First-principles data

r²SCAN, harmonic gives rock-salt TiN (Fm-3m) (remark: without LO-TO splitting) a maximum zone-center phonon frequency (no LO-TO splitting) of 522 cm-1. hybrid DFT (HSE06) predicts that antifluorite Na₂S has a ΔEf of -1.17 eV/atom. In experiments on Na2S (Fm-3m), the formation enthalpy is -364.8 kJ/mol, or -1.26 eV/atom (298 K).